Calculations on a C atom (in C5H8O2; bonded to 2 C and O) of reacted acetylacetone (enol) (turned into C6H11O2 (with CH3 from the slab, on Si)) on low-cristobalite SiO2 (101) facet carrying trimethylsilyloxy groups at 2.4/nm² and OH at 2.4/nm² (θ = 0.61 nm⁻²) with r2SCAN+rVV10 (remark: one of several forms of this termination; other products may be lower) yield a shortest C–C bond of 1.34 Å, a length of the longest carbon–carbon bond of 1.49 Å, a C–O bond length of 1.36 Å and a height relative to the topmost heavy atom of the surface before adsorption of -1.4 Å.

Calculations on a C atom (bonded to 3 C and Ru; one of 2 alike) of intact adsorbed tricarbonyl(2,3-dimethylbutadiene)ruthenium on clean Mo(110) (θ = 0.89 nm⁻²) with r2SCAN+rVV10 (remark: at best metastable, as a reacted form is lower) yield a shortest C–C bond of 1.42 Å, a length of the longest carbon–carbon bond of 1.50 Å, a C–Ru bond length of 2.22 Å and a height relative to the topmost heavy atom of the surface before adsorption of 4.3 Å.